DFT results

Formula	Symmetry	Functional	Electron band mass [mₑ]
GeO₆PdSb	C2/c, monoclinic	DFT (r2SCAN)	1.10